Calculated properties

Q: What does r2SCAN give for Mg2HgTe3 (space group Cc)?
A: The bulk modulus B is 38 GPa.